Calculations on *NbF5 + *SiH3 → *NbF4 + *SiH3F on Si-terminated NbSi2(10-12) with rev-vdW-DF2 (remark: this method puts whole depositions too far uphill) yield a reaction energy with each species adsorbed separately of -0.64 eV. Calculations on the reaction cyclo[CH(CH2CH3)CH2CH2CH2CH2]* → cyclo[C(CH2CH3)CH2CH2CH2CH2]* + H* on Ru(0001) with RPBE//rev-vdW-DF2 (remark: not checked against measurements) yield a reaction energy with each species adsorbed separately of 0.62 eV. With HSE06-D3(BJ)//r²SCAN+rVV10, we obtain for the reaction O-H* + O-Ti(OiPr)3* → (O)2Ti(OiPr)2* + iPrOH (later ligand exchange; following O-H* + Ti(OiPr)4 → O-Ti(OiPr)3* + iPrOH; the grafted Ti is bonded to one O and one OH of the surface) on anatase TiO2(001) surface hydroxylated with 4.7 singly coordinated (terminal) OH per nm² (1.28 nm² cell) (remark: not checked against measurements) a reaction energy to the separated products of 1.45 eV, an energy change of reaction to the separated products at the most favorable site identified of 0.56 eV, a reaction energy to the adsorbed products, before desorption of 0.09 eV and an E_des (product) of 1.36 eV. Calculations on the reaction [C5H7O2]* + Ru(chd)(CO)3 → [C5H7O2]Ru(chd)(CO)2* + CO (Ru(chd)(CO)3 = tricarbonyl(1,3-cyclohexadiene)ruthenium) at a full inhibitor layer of acetylacetone (enol) (bound by Hacac + NH2* → C5H7O2* + NH3; 3.4 per nm²), less one molecule per cell, on amorphous Si3N4 with 4.3 NH2 and 4.3 NH per nm² (1.16 nm² cell) with optB88-vdW//r²SCAN+rVV10 (remark: not checked against measurements; its edge-sharing tetrahedra may be unusually reactive; one patch of a glass that a learned potential made; the separated products may be too high; the slab has a lower form) yield an overall reaction energy, separated reactants to separated products of 0.61 eV.